PET-OMAD-S (machine-learned potential) gives monoclinic PbGe4SeSTe3 (#8) a formation energy of -0.20 eV/atom. r²SCAN gives Cr2Cu2SbS6 (C2/m) a formation energy of -0.59 eV/atom. GGA-PBEsol gives Ti<sub>3</sub>CrCuTe<sub>8</sub> (R3m, rhombohedral) a formation energy of -0.50 eV/atom. optB88-vdW predicts that Pd<sub>9</sub>GaSn<sub>2</sub> (P4/mmm, tetragonal) has a formation energy of -0.38 eV/atom. r²SCAN+D3(BJ) gives Nb<sub>2</sub>TeSe<sub>5</sub> (Pm, monoclinic) a formation energy of -0.69 eV/atom. OFR2 gives TlIn3Ga4C6 (Pm) (remark: doubtful: it includes the strain energy of another functional's geometry) a formation energy of 0.78 eV/atom. r²SCAN predicts that Ba3RuN3 (P63/m) has a formation energy of -0.63 eV/atom. LAK gives Ta<sub>2</sub>Ti<sub>3</sub>Pt<sub>3</sub> (Cmmm, orthorhombic) (remark: doubtful: it includes the strain energy of another functional's geometry) a formation energy of -0.62 eV/atom. GGA-PBEsol gives Ni<sub>2</sub>PtI<sub>9</sub> (P3, trigonal) a formation energy of -0.23 eV/atom. SevenNet-0 (machine-learned potential) gives Y6LaSbO12 (R-3) a formation energy of -3.19 eV/atom. LDA gives La3Pd2Au3 (Cmcm) (remark: doubtful: it includes the strain energy of another functional's geometry) a formation energy of -0.78 eV/atom. RPA@r²SCAN gives Cs<sub>2</sub>AlH<sub>4</sub>F (P4/mmm, tetragonal) a formation energy of -0.94 eV/atom.